DFT results

first transition state in the aqueous oxidation of the Si-Ge bond of Si(GeH3)2F-GeH3 (a cluster model of SiGe) by H2O2, 3 further explicit waters, etchant at 1 mol/L, multistep oxidation; at this point: Si-O forms and H transfer by ωB97M-V/SMD//B3LYP-D4 -> Wiberg bond index (WBI) for the Si-Ge bond to the departing group 0.93, IAO charge on the central Si atom 0.69 e, IAO-derived partial atomic charge on the Ge being displaced 0.20 e, WBI of the forming Si–O bond 0.34
WZ GaN(0001) between (0001)-oriented zirconium plates with no voltage across them, 8 cation planes thick, hcp Zr strained to fit the film, single domain by RPBE on r2SCAN+rVV10 geometries (remark: the same calculation in r2SCAN+rVV10 missed its lab check; an electrode reconstructed; an interface reacted; includes any change in the interface's bonding) -> change in electron barrier height on polarisation reversal (pointing away from the electrode minus towards it) -1.20 eV
P at the coincidence interface of Ir(111) with O-terminated α-quartz SiO2(0001), one solute atom per 0.83 nm², matched at 13:4 surface cells, rotated by 13.9°, SiO2 strained by -0.4% and -0.4% by DFT (r2SCAN) (remark: not checked against measurements; an idealized interface, with no sites tried inside the SiO2; the partner has distorted; the fracture surfaces are metastable; the bare oxygen-rich face may have a lower form) -> E_seg^FS, solute from a bulk substitutional site in Ir to the Ir fracture surface (negative = binding) -3.58 eV
Si(111), with one Cl on each top Si atom, etch step (*Si)2SiCl2 + F(g) → (*Si)SiCl2F + *Si• (F• breaking the Si-Si back bond; once the site has reacted with 1 Cl2), 1.15 nm² cell by rev-vdW-DF2//r2SCAN+rVV10 (remark: not checked against measurements; an adsorbed atom starts beneath the surface; includes the strain of a crowded layer) -> ΔE_ads before reaction (negative if bound) -0.87 eV
C [Fd-3m], Mg on C's site, charge -1, spin 1/2, about C3v symmetry, nucleus: C with 4 C at 1.49 to 1.56 Å and 1 Mg at 2.55 Å, 1.49 Å from the atom with the most spin, mean of 3 alike by hybrid DFT (HSE06) -> ¹³C Fermi contact term a -19.4 MHz, dipolar ¹³C hyperfine coupling constant T (A∥ = a_iso + 2T) 1.79 MHz, N↑ − N↓ in the atom's Voronoi cell 0.002 electrons, s-orbital spin population in the atom's PAW sphere -0.003 electrons, p contribution to the site's PAW-sphere spin magnetisation -0.007 electrons
hydroxylated β-Ga2O3(010) surface (5.8 terminal OH nm⁻², 5.8 bridging OH nm⁻²), reaction O-H* + TiCl4 → O-TiCl3* + HCl (first ligand exchange), 1.37 nm² surface cell by r2SCAN+rVV10 (remark: this method missed its lab check on barriers; other bonds change too) -> Ea (relative to an intermediate) 0.67 eV, relative energy of the transition state (zero = separated reactants) -1.36 eV, reverse activation barrier with an intermediate as starting state 0.74 eV, overall kinetic barrier for reaction and desorption (largest cumulative climb between any state and a later one) 1.16 eV
an isolated pair of neutral Zn and In atoms, lowest electronic state found, relative to the separate atoms by scalar-relativistic LDA (remark: not checked against measurements) -> interatomic potential energy U(r) at r = 0.7 Å 675.0 eV, interatomic potential energy U(r) at r = 0.8 Å 414.9 eV, interatomic potential energy U(r) at r = 0.9 Å 262.1 eV, interatomic potential energy U(r) at r = 1 Å 165.9 eV, interatomic potential energy U(r) at r = 1.1 Å 103.6 eV, interatomic potential energy U(r) at r = 1.2 Å 65.25 eV
amorphous InGaZnO4 of low density (5.24 g/cm³), O atom (bonded to 1 In, 1 Ga and 1 Zn; 3.33 Å from the defect) at interstitial H (charge -1; as H on metal; nearest metals Zn at 1.7 Å, Zn at 1.8 Å, Ga at 3.3 Å, In at 3.5 Å and In at 3.6 Å) by HSE06 on r2SCAN geometries (remark: such values missed their lab check; a learned potential made the glass; usually not the lowest form at this charge; includes a lasting rearrangement of the glass) -> ¹⁷O quadrupolar coupling constant C_Q 5.06 MHz